First-principles data

pseudomorphic Al0.25Ga0.75N on GaN(0001), Al atom (bonded to 4 N at 1.90 to 1.91 Å; 3.4 Å from the defect's centre; 1.0 Å into the Al0.25Ga0.75N from the interface at the N face (000-1) of GaN) at interstitial H (charge +1; 0.2 Å into the GaN from the interface at the N face (000-1) of GaN) in a stack by PBEsol ΔSCF on HSE06 geometries (remark: atoms' shifts narrowly missed their lab check; one small model of the interface; the alloy is an ordered stand-in; the frozen core made Al's shifts 12% off in test molecules) -> Al 2p BE shift vs. the same atom without the defect 0.35 eV, initial-state part of the defect-induced Al 2p BE shift (same atom, with vs. without the defect) 0.35 eV, final-state contribution to the Al 2p core-level shift relative to the same atom without the defect 0.00 eV
w-AlN, substitutional strontium on the aluminum site, charge -1, atom: Al with 4 N at 1.82 to 1.92 Å, 3.2 Å from the defect by PBEsol ΔSCF on r²SCAN geometries (remark: such values missed their lab check, which had only other elements) -> Al 2p core-level shift (CLS) referenced to the ideal bulk crystal -0.66 eV
α-Al2O3 (R-3c), Sc on Al's site, charge 0, atom: Al with 6 O at 1.86 to 1.97 Å, 3.7 Å from the defect by HSE06 ΔSCF on r²SCAN geometries (remark: such values missed their lab check, which had only other elements) -> Al 2p core-level shift (CLS) referenced to the ideal bulk crystal 0.04 eV
amorphous Al2O3 on amorphous SiO2, Al atom (bonded to 3 O at 1.73 to 1.87 Å and 1 Al at 2.58 Å; 1.2 Å from the defect's centre; 3.8 Å into the amorphous Al2O3 from the interface) at an O vacancy (charge 0; 4.4 Å into the amorphous Al2O3 from the interface) in a stack by PBEsol ΔSCF on HSE06 geometries (remark: atoms' shifts narrowly missed their lab check; one small model of the interface; includes a wider rearrangement of the stack; atoms move off their sites; the frozen core made Al's shifts 12% off in test molecules) -> ΔBE(Al 2p) vs. the interior mean of defect-free amorphous Al2O3 -0.90 eV, ΔE_init(Al 2p) relative to the mean binding energy inside defect-free a-Al2O3 -0.48 eV, screening contribution to the Al 2p binding-energy shift with respect to the average inside the a-Al2O3 without the defect -0.42 eV
(001)Si/Al2O3 structure, Al atom (bonded to 5 O at 1.79 to 2.04 Å; 1.9 Å into the amorphous Al2O3 from the interface) in a stack by PBEsol ΔSCF on HSE06 geometries (remark: atoms' shifts narrowly missed their lab check; one small model of the interface; the frozen core made Al's shifts 12% off in test molecules) -> ΔEB(Al 2p) referenced to the average line position inside the a-Al2O3 layer 0.91 eV, Al 2p binding energy shift without final-state screening, measured from the average line inside the amorphous Al2O3 1.29 eV, final-state screening component of the Al 2p XPS shift from the mean line in the bulk-like region of the amorphous Al2O3 -0.38 eV
a-Al2O3 on a-InGaZnO4, Al atom (bonded to 5 O at 1.79 to 1.93 Å; 5.3 Å into the amorphous Al2O3 from the interface) in a stack by HSE06 ΔSCF (remark: atoms' shifts narrowly missed their lab check; one small model of the interface; the frozen core made Al's shifts 12% off in test molecules) -> ΔEB(Al 2p) referenced to the average line position inside the a-Al2O3 layer 0.00 eV
Al2O3/Al0.25Ga0.75N(0001), Al atom (bonded to 5 O at 1.81 to 1.97 Å; 2.1 Å from the defect's centre; 1.8 Å into the amorphous Al2O3 from the interface at the Ga face (0001) of Al0.25Ga0.75N) at an O vacancy (charge 0; 0.8 Å into the amorphous Al2O3 from the interface at the Ga face (0001) of Al0.25Ga0.75N) in a stack by PBEsol ΔSCF on HSE06 geometries (remark: atoms' shifts narrowly missed their lab check; one small model of the interface; the glass has partly ordered; the frozen core made Al's shifts 12% off in test molecules; includes this model's interface dipole) -> Al 2p core-level shift (CLS) from the mean binding energy inside the Al0.25Ga0.75N in the absence of the defect 0.94 eV, initial-state term of the Al 2p XPS chemical shift, measured from the mean peak position within the Al0.25Ga0.75N layer of the defect-free model 0.59 eV, core-hole relaxation part of the Al 2p chemical shift with respect to the mean line inside the defect-free Al0.25Ga0.75N 0.35 eV
a-ZrO2 on a-Al2O3, Al atom (bonded to 1 H at 1.61 Å and 4 O at 1.79 to 1.96 Å; bonded to the added H; 1.1 Å into the amorphous Al2O3 from the interface) at interstitial H (charge -1; 2.0 Å into the amorphous Al2O3 from the interface) in a stack by r²SCAN ΔSCF on HSE06 geometries (remark: atoms' shifts narrowly missed their lab check; one small model of the interface; includes a wider rearrangement of the stack; the frozen core made Al's shifts 12% off in test molecules) -> Al 2p BE shift vs. the same atom without the defect -1.02 eV
a-HfO2 on a-Al2O3, Al atom (bonded to 3 O at 1.78 to 1.83 Å and 1 Hf at 3.04 Å; 1.6 Å from the defect's centre; 0.2 Å into the amorphous HfO2 from the interface) at an O vacancy (charge 0; 1.7 Å into the amorphous HfO2 from the interface) in a stack by HSE06 ΔSCF (remark: atoms' shifts narrowly missed their lab check; one small model of the interface; the frozen core made Al's shifts 12% off in test molecules; the band offset between the layers probably has the wrong sign) -> ΔBE(Al 2p) vs. the interior mean of defect-free amorphous Al2O3 -0.74 eV
a-Al2O3 on a-In3GaZn2O8, Al atom (bonded to 4 O at 1.72 to 1.83 Å; 1.9 Å from the defect's centre; 1.8 Å into the amorphous Al2O3 from the interface) at an O vacancy (charge +2; 0.1 Å into the amorphous In3GaZn2O8 from the interface) in a stack by r²SCAN ΔSCF on HSE06 geometries (remark: atoms' shifts narrowly missed their lab check; one small model of the interface; includes a wider rearrangement of the stack; atoms move off their sites; the frozen core made Al's shifts 12% off in test molecules) -> ΔBE(Al 2p) vs. the interior mean of defect-free amorphous Al2O3 0.45 eV
TiN(001)/amorphous Al2O3/TiN(001) with an excess of 5.2 O atoms nm⁻², Al atom (bonded to 4 O at 1.76 to 1.87 Å; bonded to the added O; 3.2 Å into the amorphous Al2O3 from the electrode's outer plane) at interstitial O (2.1 Å into the amorphous Al2O3 from the electrode's outer plane) in a stack by LAK ΔSCF on r²SCAN geometries (remark: atoms' shifts narrowly missed their lab check; one small model of the interface; the stack has a lower, rebuilt form; includes a wider rearrangement of the stack; atoms move off their sites; the shift's zero is unsure by a few tenths of an eV; the frozen core made Al's shifts 12% off in test molecules) -> ΔEB(Al 2p) relative to the mean EB 3 to 5.5 Å from the metal in amorphous Al2O3 without the defect 0.26 eV
diamond cubic Si, substitutional selenium adjacent to substitutional aluminum, charge +1, atom: Al with 3 Si at 2.40 to 2.41 Å and 1 Se at 2.57 Å, part of the defect by HSE06 ΔSCF on r²SCAN geometries (remark: such values missed their lab check, which had only other elements; one k-point can split like atoms by about 0.3 eV) -> ΔEB(Al 2p) relative to Al_Si (q = -1) 1.53 eV
a-Al2O3 on a-InGa3Zn2O8, Al atom (bonded to 5 O at 1.82 to 1.97 Å; 4.7 Å into the amorphous Al2O3 from the interface) in a stack by PBEsol ΔSCF on HSE06 geometries (remark: atoms' shifts narrowly missed their lab check; one small model of the interface; the frozen core made Al's shifts 12% off in test molecules) -> ΔEB(Al 2p) referenced to the average line position inside the a-Al2O3 layer -0.21 eV, Al 2p binding energy shift without final-state screening, measured from the average line inside the amorphous Al2O3 -0.23 eV, final-state screening component of the Al 2p XPS shift from the mean line in the bulk-like region of the amorphous Al2O3 0.02 eV
HfZrO4 (Pc), Al on Zr's site next to interstitial H, polar orthorhombic phase, Hf and Zr in alternate (001) planes, charge -2, atom: Al with 6 O at 1.91 to 2.07 Å, part of the defect by r²SCAN ΔSCF (remark: such values missed their lab check, which had only other elements) -> ΔEB(Al 2p) relative to Al_Hf (q = -1) -0.10 eV, Al 2p BE shift due to initial-state effects, relative to the Al-on-Hf defect at q = -1 -0.10 eV, core-hole screening contribution to the Al 2p binding-energy shift with respect to substitutional Al_Hf with charge -1 0.00 eV
ZnGaInO4 (#10), substitutional tin on the indium site adjacent to substitutional aluminum on the gallium site, Ga and Zn ordered in rows, charge +1, on the In site with 6 O at 2.17 to 2.23 Å, atom: Al with 5 O at 1.80 to 2.05 Å, part of the defect by r²SCAN ΔSCF (remark: such values missed their lab check, which had only other elements) -> ΔEB(Al 2p) relative to Al_Ga (q = 0) 0.32 eV, Al 2p BE shift due to initial-state effects, relative to the Al-on-Ga defect at q = 0 0.31 eV, core-hole screening contribution to the Al 2p binding-energy shift with respect to substitutional Al_Ga with charge 0 0.01 eV